Computed values

* intermetallic MnPd in No. 221: r2SCAN formation energy -0.55 eV/atom